First-principles data

With r2SCAN meta-GGA, we obtain for arsenic-site chlorine in ZB InAs (q = +2) (remark: the host's gap nearly or wholly closes in this functional) a diagonal element of the isotropic on-site force-constant matrix of Cl of 1.4 eV/Å².
With DFT (PBEsol), we obtain for Cl on C's site in C (Fd-3m) (charge +2, 1 unpaired electron) (remark: from a small supercell, whose images affect the defect strongly; the force constants are rough) a minimum principal value of the onsite force-constant tensor Φ$_{ii}$ of the chlorine atom of 29.4 eV/Å², a middle eigenvalue of the on-site force-constant matrix of Cl of 31.1 eV/Å² and a largest eigenvalue of the on-site force-constant matrix of Cl of 31.1 eV/Å².
Calculations on interstitial Cl in diamond cubic Si (Fd-3m) (charge +1) with HSE06 hybrid DFT (remark: from a small supercell, whose images affect the defect strongly; rough, as an atom is too loosely held to be harmonic) yield a minimum principal value of the onsite force-constant tensor Φ$_{ii}$ of the chlorine atom of 0.9 eV/Å², a middle eigenvalue of the on-site force-constant matrix of Cl of 7.1 eV/Å² and a largest eigenvalue of the on-site force-constant matrix of Cl of 22.1 eV/Å².
Calculations on oxygen-site chlorine in MgO (Fm$\bar{3}$m) (q = +1) with HSE06 hybrid DFT yield a diagonal element of the isotropic on-site force-constant matrix of Cl of 14.6 eV/Å².
Calculations on nitrogen-site chlorine in zinc-blende BN (+1 charge state with 1 unpaired e⁻) with DFT (PBEsol) (remark: rough, as a distortion around the defect is nearly unstable; rough, as it relaxed to another structure than r2SCAN's; that move may be an artifact of one k-point) yield a minimum principal value of the onsite force-constant tensor Φ$_{ii}$ of the chlorine atom of 22.7 eV/Å², a middle eigenvalue of the on-site force-constant matrix of Cl of 22.7 eV/Å² and a largest eigenvalue of the on-site force-constant matrix of Cl of 24.8 eV/Å².
With DFT (PBEsol), we obtain for phosphorus-site chlorine in ZB InP (q = +2) a diagonal element of the isotropic on-site force-constant matrix of Cl of 1.9 eV/Å².